dried amorphous SiO2, with strained, exposed Si and 1.4 free OH per nm², surface Si atom (bonded to 3 O, and to C of the adsorbate; 1.4 Å below the adsorbate-free surface's top heavy atom) beside reacted AlMe3 (split into C2H6Al (on O) and CH3 (on Si)), coverage 0.69 per nm² by PBEsol ΔSCF on r2SCAN+rVV10 geometries (remark: its lab check passed, but had no case like this; one small patch, and a learned potential made the glass; the surface is metastable, as it has a lower form; other products may be lower) => Si 2p3/2 BE (vs. E_vac of the adsorbate-free surface, one-point calibration to experiment) 108.46 eV, Si 2p3/2 binding energy shift relative to the substrate peak -0.11 eV
2×1-reconstructed Si(100) slab with both atoms of every dimer singly Cl-terminated, surface Si atom (bonded to Cl and 2 Si, and to O of the adsorbate; 1.9 Å below the adsorbate-free surface's top heavy atom) beside reacted benzaldehyde (inserted into a surface Si-Si bond), adsorbed at an areal density of 0.85/nm² by PBEsol ΔSCF on r2SCAN+rVV10 geometries (remark: its lab check passed, but had no case like this; other products may be lower) => Si 2p3/2 BE (vs. E_vac of the adsorbate-free surface, one-point calibration to experiment) 106.36 eV, Si 2p3/2 binding energy shift relative to the substrate peak 1.35 eV